Computed values

| Formula | Space group | System | Method | Remark | Result |
|---|---|---|---|---|---|
| (100) Bi2La3Te surface | Immm | slab thickness = 9.2 Å | optPBE-vdW | - | density of states within about 0.2 eV of the Fermi energy 0.632 states/eV per atom |
| (10-10) GaCuU surface | P63/mmc | slab thickness = 4.0 Å | LDA | - | density of states within about 0.2 eV of the Fermi energy 1.853 states/eV per atom; spin polarization ratio near the Fermi energy 29.27 %; maximum site-projected spin moment 1.942 Bohr magnetons |
| (110) Al3Cr2 surface | P4132 | slab thickness = 9.1 Å | r²SCAN | - | density of states within about 0.2 eV of the Fermi energy 0.766 states/eV per atom |
| U2Rh2In | P4/mbm | - | PBEsol+SOC | doubtful | density of states within about 0.2 eV of the Fermi energy 2.115 states/eV per atom; maximum site-projected spin moment 0.955 Bohr magnetons; magnitude of the largest atomic orbital magnetic moment 1.387 Bohr magnetons |
| CuSc3 | Immm | - | r²SCAN+D3(BJ) | - | density of states within about 0.2 eV of the Fermi energy 0.997 states/eV per atom; mean magnitude of the group velocity on the Fermi surface 2.473 10⁵ m/s |
| Al2Mn2V3 | R-3m | - | PBEsol | - | density of states within about 0.2 eV of the Fermi energy 0.698 states/eV per atom; spin polarization ratio near the Fermi energy -36.99 %; Hill-averaged shear modulus G_H 101.2 GPa; Young's modulus (Voigt–Reuss–Hill average) 258.2 GPa; elastic stiffness c11 347.0 GPa; elastic stiffness c12 130.0 GPa |
| GaZnTiHf | I-4m2 | - | r²SCAN+SOC | - | density of states within about 0.2 eV of the Fermi energy 0.733 states/eV per atom; mean magnitude of the group velocity on the Fermi surface 3.405 10⁵ m/s |
| (11-20) BiIn2Ni2 surface | P3m1 | slab thickness = 8.8 Å | HSE06 | - | density of states within about 0.2 eV of the Fermi energy 0.357 states/eV per atom |